## Sn3Cd3Ba2Li2 (Cm)
PET-OMAD-S (machine-learned potential) results
average volume per atom: 26 Å³ per atom